{"formula": "Cr3Ni2", "sg": "P4/mmm, No. 123", "xc": "PBEsol", "remark": "doubtful", "mean atomic volume [Å³/atom]": 11.3}
{"formula": "Hg5Se5SnTe", "sg": "Pmm2, No. 25", "xc": "GAM", "mean atomic volume [Å³/atom]": 35.3}
{"formula": "AsB2InN2", "sg": "Fmm2, No. 42", "xc": "r2SCAN+rVV10", "mean atomic volume [Å³/atom]": 13.4}
{"formula": "SbSeTeTl", "sg": "R3m, No. 160", "xc": "HSE06", "mean atomic volume [Å³/atom]": 31.5}